Calculated properties

bare monoclinic HfO2(-111), one impact of a neutral 15 eV Ar atom, incident along the normal, aimed at a point 0.1 Å from the middle of the widest gap between the top atoms, on a line that passes 0.30 Å from O 2.0 Å below the top and 1.78 Å from Hf 1.5 Å below the top, slab at 0 K, at the moment of the greatest force on the projectile / PBEsol on r2SCAN geometries (remark: not checked against measurements; one trajectory, not a mean) / potential energy (relative to the slab at rest and the projectile far away) 9.50 eV
the gas-phase ion-pair formation e⁻ + MgMe(OH) → Mg(OH)⁺ + CH3⁻ + e⁻ / ωB97M-V//ωB97X-D3(BJ) (remark: not checked against measurements) / thermochemical threshold energy at 0 K 10.12 eV
wurtzite-type ZnO containing Ga at 8.33% of cation sites and charge-balancing cation vacancies at 4.17% of cation sites, stress-free, Zn42Ga4O48 SQS supercell, one configuration / r2SCAN+rVV10 / density 5.631 g/cm³ / effective polar phonon frequency (perpendicular to c) 396 cm-1 / effective polar phonon frequency (along c) 360 cm-1
amorphous In-Zn oxide (In:Zn = 1:1), O atom (bonded to 1 In and 3 Zn; 3.61 Å from the defect) at an O vacancy (charge 0; the missing O was bonded to 4 In; nearest metals In at 1.9 Å, In at 2.1 Å, In at 2.2 Å, In at 2.4 Å and Zn at 3.5 Å) / HSE06 on r2SCAN geometries (remark: such values missed their lab check; a learned potential made the glass; it may ionize in a larger cell; the sign means little, as η is near 1) / quadrupole coupling C_Q of ¹⁷O -3.41 MHz
aqueous cleavage of the In-O bond of In(OH)2(H2O)-OZn(OH)(H2O)2 (a cluster model of an oxide of In, Ga, Zn or Sn, such as IGZO or ITO) by HF with H3O⁺, 3 additional H2O treated explicitly, pre-associated etchant at 1 mol dm⁻³, initial addition of the new group to the metal as an alternative to the lowest route found / LC-ωPBE-D3(BJ)/SMD//B3LYP-D4 (remark: this method missed its lab check; the metal has fewer neighbors than in many solids, so may react far more easily than its film; the metal may hold too few waters; ωB97M-V's barriers on metals are below measured ones; forms with a further bridge, which can be much lower, were left out) / Gibbs energy barrier at 25 °C (largest rise from the reactants or any minimum reached first) 46.0 kJ/mol
a-In–Ga–Zn–O with cation ratio In:Ga:Zn = 2:1:1, Ga atom (bonded to 4 O at 1.83 to 1.87 Å), pristine structure from quench run 7 / HSE06 on r2SCAN geometries (remark: such values missed their lab check; a learned potential made the glass; the sign means little, as η is near 1) / quadrupole coupling C_Q of ⁷¹Ga 7.6 MHz
cyclo-CH(SiI3)CHCHCHCH adsorbed on the Co/Si-terminated CoSi(100) surface / detailed balance with unit sticking on r2SCAN+rVV10//rev-vdW-DF2 (remark: the same calculation in rev-vdW-DF2 missed its lab check on binding energies; the slab's lower magnetic state isn't used) / log10 of the desorption rate constant in s⁻¹ (200 °C) -7.0 / log10 of the desorption rate constant in s⁻¹ (300 °C) -2.4 / log10 of the desorption rate constant in s⁻¹ (400 °C) 0.8
the reaction Al(CH3CH(CH2)CH3)3* + ScCl3* → Al(CH3CH(CH2)CH3)3Cl* + ScCl2* on Al/Sc-terminated Al3Sc(111) / harmonic transition-state theory on RPBE//rev-vdW-DF2 (remark: only an estimate, as no saddle converged) / log10 of the forward rate constant in s⁻¹ (200 °C, per site at unit coverages) 3.2 / log10 of the forward rate constant in s⁻¹ (300 °C, per site at unit coverages) 4.7 / log10 of the forward rate constant in s⁻¹ (400 °C, per site at unit coverages) 5.8 / log10 of the backward rate constant in s⁻¹ (300 °C, per site at unit coverages) 12.3
H-Ge(110) surface with each top Ge atom singly terminated, etch step (*Ge)(*GeH)2GeH + HF(g) + NH3(g) → (*Ge)(*GeH)2GeF + H2(g) + NH3(g) (HF replacing H, with NH3 as the proton's relay), cell area 1.36 nm² / HSE06-D3(BJ)//r2SCAN+rVV10 (remark: its k-points omit Γ, so the gap may be too wide) / lowest unoccupied level of the slab (after the step, with any gaseous product gone, relative to vacuum) -2.88 eV
AlCl3F(a) → AlCl2F(a) + Cl(a) on IrAl(110)-Al/Ir / rev-vdW-DF2 (remark: this method puts whole depositions too far uphill) / reaction energy (each species adsorbed separately) -0.47 eV
(2×2) phase of fcc-site O on Ir(111) at 1/4 ML coverage, C atom (in C3H9Si; bonded to 3 H and Si; one of 3 alike) of reacted SiMe3Cl (split into C3H9Si (on O) and Cl (on Ir)), surface coverage 0.98 nm⁻² / RPBE ΔSCF on r2SCAN+rVV10 geometries (remark: not checked against measurements; other products may be lower) / core-level C 1s binding-energy shift (relative to C bonded to 3 H and Si in gaseous SiMe3Cl, after adding the adsorbate-free surface's work function) -1.15 eV
diamond (C), substitutional gallium (Ga_C) / r²SCAN / Bader charge of the Ga atom (defect charge 0) 1.34 e / Bader charge of the Ga atom (defect charge -1) 1.33 e
zincblende ZnS (space group F-43m, cubic), hydrogen interstitial (H_i), most stable configuration on the diffusion path / GGA-PBEsol (remark: not checked against measurements) / lowest principal value of the elastic dipole (positive if it expands the crystal) (charge +1, Fermi level at the valence band top) 5.8 eV / middle principal value of the elastic dipole (positive if it expands the crystal) (charge +1, Fermi level at the valence band top) 5.8 eV / highest principal value of the elastic dipole (positive if it expands the crystal) (charge +1, Fermi level at the valence band top) 8.2 eV
V replacing W in isolated single-layer 2H-WTe2 / r2SCAN+rVV10 + spin-orbit coupling (remark: a carrier spreads over the cell; such values missed their lab check) / transition level above valence band (0/-1) 0.32 eV / transition level below conduction band (0/-1) 0.53 eV / transition level relative to the vacuum level (0/-1) -4.27 eV
TiN(100) (bare) versus OH-terminated a-SiO2 at 4.1 per nm², initial uptake of bis(cyclopentadienyl)ruthenium after the inhibitor acetic acid (100 Pa; a full layer wherever it stays), precursor pressure at the surface 10 Pa / transition-state theory on rev-vdW-DF2//r2SCAN+rVV10 (no better than guessing on published processes) (remark: this method missed its lab check on sticking probabilities; first steps on ideal surfaces, not a film's selectivity; one patch of a glass that a learned potential made; the limits are for a further step that takes 1 s or no time; the slab has a lower form; this approach missed its lab check on selectivity; uptake on SiO2 may be too high; uptake on TiN(100) may be too low) / lower limit of log10 of the uptake rate on TiN(100) over that on SiO2 (150 °C) -8.3 / upper limit of log10 of the uptake rate on TiN(100) over that on SiO2 (150 °C) -3.9
ZnGaInO4 (space group P2/m, monoclinic), defect pair of a hydrogen interstitial and a zinc antisite on the gallium site (H_i–Zn_Ga), Ga and Zn arranged in rows, Cs-symmetric defect in the 0 charge state / RPBE at r2SCAN's lattice / bond length H-O (at the defect) 0.981 Å / distance H···O (to the nearest acceptor that the defect's H faces) 1.852 Å
bare Cu(111) versus amorphous SiO2 with 4.1 OH per nm², initial uptake of dichlorobis(cyclopentadienyl)hafnium after the inhibitor bis(dimethylamino)dimethylsilane (100 Pa; a full layer wherever it stays), precursor at 10 Pa / transition-state theory on r2SCAN+rVV10 (no better than guessing on published processes) (remark: this method missed its lab check on sticking probabilities; first steps on ideal surfaces, not a film's selectivity; one patch of a glass that a learned potential made; the limits are for a further step that takes 1 s or no time; the reference surface relaxed to a lower form; the slab has a lower form; this approach missed its lab check on selectivity; uptake on Cu(111) may be too high; uptake on SiO2 may be too high) / lower limit of log10 of the uptake rate on Cu(111) over that on SiO2 (150 °C) 14.1 / lower limit of log10 of the uptake rate on Cu(111) over that on SiO2 (250 °C) 9.9 / lower limit of log10 of the uptake rate on Cu(111) over that on SiO2 (350 °C) 8.6 / upper limit of log10 of the uptake rate on Cu(111) over that on SiO2 (150 °C) 17.2 / upper limit of log10 of the uptake rate on Cu(111) over that on SiO2 (250 °C) 15.3 / upper limit of log10 of the uptake rate on Cu(111) over that on SiO2 (350 °C) 13.7
polar orthorhombic (Pca21) Hf0.5Zr0.5O2 with Al on 6.25% of the cation sites and compensating vacancies on 1.56% of the O sites, (111) film at 0% biaxial strain, one quasi-random Hf15Zr15Al2O63 cell, uniform polarization reversal through the tetragonal structure / r²SCAN (remark: not checked against measurements; the tetragonal structure is distorted) / switching barrier 47.0 meV per formula unit / energy of the reversed state relative to the start, with the dopants left in place 35.3 meV per formula unit / spontaneous polarization (half the charge switched along c) 40.3 μC/cm²
gas-phase ligand exchange between HfCl4 and Si2H6 to form HfHCl3 and SiH3SiH2Cl / ωB97M-V//ωB97X-D3(BJ) / Eckart tunneling factor at the highest transition state (100 °C) 1 / Eckart tunneling factor at the highest transition state (200 °C) 1 / Eckart tunneling factor at the highest transition state (300 °C) 1 / Eckart tunneling factor at the highest transition state (400 °C) 1
gaseous CH2FCH2, name: 2-fluoroethyl radical / r2SCAN-D4//ωB97X-D3(BJ) (remark: not checked against measurements) / vertical ionization energy 9.33 eV / adiabatic ionization energy (the cation is rearranged) 7.77 eV / vertical electron affinity -0.12 eV / adiabatic electron affinity (the anion is in loosely held pieces) 1.55 eV / anion vertical detachment energy (the anion is in loosely held pieces) 3.60 eV
reaction Al(CH3CH(CH2)CH3)2(Cp)* → Al(CH3CH(CH2)CH3)2* + (Cp)* on Al-terminated RuAl(100) / r2SCAN+rVV10//rev-vdW-DF2 (remark: the same calculation in rev-vdW-DF2 missed its lab check; no saddle, and the path may rise further) / energy of the proposed path's top above the adsorbed reactant 0.19 eV / energy of the proposed path's top relative to the gas-phase reactant -1.60 eV
gas-phase reaction Co(MeCp)(C4H6) → Co(MeCp) + butadiene, C4H6: butadiene / a collision-limit estimate on ωB97M-V//PBE0-D3(BJ) (remark: not checked against measurements; unsure, as CCSD(T) disagrees) / log10 of an upper bound on the high-pressure rate constant in s⁻¹ (200 °C) -4.2 / log10 of an upper bound on the high-pressure rate constant in s⁻¹ (300 °C) 0.2 / log10 of an upper bound on the high-pressure rate constant in s⁻¹ (400 °C) 3.2
α-Ga2O3 (space group R-3c, rhombohedral), tantalum incorporated on the gallium sublattice (Ta_Ga), defect charge +2, concentration 1e20 cm⁻³, carrier-phonon scattering not included / PBEsol (partly with r2SCAN force constants) + T-matrix and Boltzmann transport (remark: the same calculation in r2SCAN missed its lab check on dopants that give free carriers; the defect's scattering is probably a little low) / mean phonon-defect scattering rate (1.5 THz) 3.1 ns⁻¹ / mean phonon-defect scattering rate (2 THz) 20 ns⁻¹ / mean phonon-defect scattering rate (3 THz) 170 ns⁻¹ / mean phonon-defect scattering rate (4 THz) 93 ns⁻¹ / mean phonon-defect scattering rate (6 THz) 110 ns⁻¹ / mean phonon-defect scattering rate (8 THz) 140 ns⁻¹
gas-phase release of a singly charged hydrogen cation from AlH3(OH2)⁺ to form AlH2(OH2) / ωB97M-V//ωB97X-D3(BJ) (remark: not checked against measurements) / dissociation energy at 0 K 8.22 eV
isolated neutral Na–Xe atom pair, lowest-energy electronic state found / scalar-relativistic r2SCAN / energy of the next electron configuration found above the lowest (0.4 Å apart) 0.33 eV / energy of the next electron configuration found above the lowest (0.45 Å apart) 0.77 eV / energy of the next electron configuration found above the lowest (0.5 Å apart) 0.02 eV / energy of the next electron configuration found above the lowest (0.6 Å apart) 0.12 eV / energy of the next electron configuration found above the lowest (0.7 Å apart) 0.97 eV / energy of the next electron configuration found above the lowest (0.8 Å apart) 0.96 eV
Si-I, silicon vacancy (Vac_Si), total magnetic moment 0 μB for q = +2 and 1 μB for q = +1 / DD-r2SCAN (remark: may be wrong, to judge by measurements; such values missed their lab check) / relaxation energy (charge +2, from the geometry of charge +1) 0.11 eV / Huang Rhys factor (charge +2, from the geometry of charge +1) 6.2 / effective phonon energy (charge +2, along the +2/+1 configuration coordinate) 17 meV / relaxation energy (charge +1, from the geometry of charge +2) 0.08 eV / Huang Rhys factor (charge +1, from the geometry of charge +2) 4.6 / effective phonon energy (charge +1, along the +2/+1 configuration coordinate) 17 meV
F-43m InP containing 7.3×10²⁰ cm⁻³ of Se_P defects (3.7% of P sites), periodic impurity array (q = 0), undoped r2SCAN+rVV10 latt. params., w/o SOC / r²SCAN (remark: the same calculation in HSE06 missed its lab check; the sampled k-points may miss some valleys) / optical effective mass of the electrons 0.282 m_e / unscreened plasma energy 1.89 eV
β-Si3N4 (space group P63/m), B on Si's site next to C on Si's site, in its lowest form at each charge / r²SCAN (remark: the supercell may bias an open shell's anisotropy; not checked against measurements) / slope of the formation energy with tensile biaxial strain in the (001) plane (charge 0) 116 meV/% / slope of the formation energy with tensile strain under uniaxial stress along [100] (charge 0, minimum over orientations) -28 meV/% / slope of the formation energy with tensile strain under uniaxial stress along [100] (charge 0, maximum over orientations) 145 meV/%
O diffusion into the Si-terminated CoSi2(111) surface, 2.0 O atoms/nm², from the lowest-energy site within 2.58 Å below the surface to the lowest-energy site at a depth of 2.58–5.16 Å / r2SCAN+rVV10 on rescaled rev-vdW-DF2 geometries (remark: not checked against measurements; the thin clean slab is slightly more stable with its upper planes slid) / overall barrier (without zero-point energy) 0.84 eV
monoclinic ZrO2, tungsten incorporated on the zirconium sublattice (W_Zr), total magnetic moment 0 μB for q = +2 and 1 μB for q = +1 / HSE (remark: such values missed their lab check) / emission width at 0 K (electron capture at charge +2) 0.57 eV
α-cristobalite SiO2(101) with a single-silanol density of 4.9 nm⁻², band of the bend of OH bonded to Si (mixed with the motion of the slab's own bonds; the higher in wavenumber of 2 such; 3 modes per cell) at the reacting site before the step Mo(CO)6 → Mo(CO)5* + CO, 1.6 nm² surface cell / r2SCAN+rVV10 (remark: such values missed their lab check in r2SCAN+rVV10) / harmonic wavenumber (intensity-weighted mean) 967 cm-1
wurtzite AlN with Ga on 16.7% of the cation sites and La on 16.7% of the cation sites, stress-free, one quasi-random Al32Ga8La8N48 cell / LDA / longitudinal sound speed along c at open circuit 8.16 km/s